Pd8CuIn2 intermetallic in C2/m, No. 12 by PBEsol => compression modulus 173 GPa
TiTaAlN in P-6m2 by PBEsol => compression modulus 191 GPa
TaMnCo2 intermetallic in Fm-3m, No. 225 by PBEsol => compression modulus 219 GPa
Pd7Cu4Ga intermetallic in P-3m1, No. 164 by PET-OMAD-S (machine-learned potential) => compression modulus 173 GPa
Mg6GeO8 in Fm-3m, No. 225 by rigid-ion Morse (force field) => compression modulus 147 GPa
Fe2CoPt3 in Cmmm by EAM (force field) => compression modulus 220 GPa
V2CuGa intermetallic in P21/m, No. 11 by r2SCAN => compression modulus 160 GPa
Sc6Sn2O (scandium tin oxide) in P-3m1, No. 164 by PBEsol => compression modulus 88 GPa
La2PbO5 (lanthanum lead oxide) in Pbam, No. 55 by r2SCAN => compression modulus 145 GPa
Zr5TiNbBi in Amm2 by PET-OMat-S (machine-learned potential) (remark: doubtful: it relaxed to a cell whose proportions differ from the given one's by over 8%) => compression modulus 95 GPa
Ga7N4P3 in R3m by PBEsol => compression modulus 119 GPa
Te4O6ClF3 in P1 by SevenNet-0+D3(BJ) (machine-learned potential) => compression modulus 20 GPa
IrCuZnGa intermetallic in I-4m2, No. 119 by PBEsol => compression modulus 188 GPa
Hf2Ta3Nb2C7 (hafnium tantalum niobium carbide) in R-3m, No. 166 by PBEsol => compression modulus 309 GPa
La3Y2Bi4Sb (lanthanum yttrium bismuth antimonide) in Imm2, No. 44 by MACE-MPA-0 (machine-learned potential) => compression modulus 48 GPa
In3Bi2SbS6 in Cm by r2SCAN+rVV10 => compression modulus 31 GPa
HfTlS2F in P21/m, No. 11 by PBEsol => compression modulus 32 GPa
KGeTe3 in P-1 by PBEsol => compression modulus 16 GPa
NbW2Mo4 intermetallic in Fmmm, No. 69 by PBEsol => compression modulus 277 GPa
Sr6MgAg in I4/mmm by MACE-MPA-0 (machine-learned potential) => compression modulus 15 GPa
LaBaAsSe in R3m, No. 160 by PBEsol => compression modulus 52 GPa
Nb2CSi in P63/mmc, No. 194 by PET-OMAD-S (machine-learned potential) => compression modulus 198 GPa
Ru6CoRhAl8 intermetallic in Cmmm, No. 65 by PET-OMat-S (machine-learned potential) => compression modulus 191 GPa
Au4Ag5In intermetallic in C2/m, No. 12 by SevenNet-l3i5 (machine-learned potential) => compression modulus 104 GPa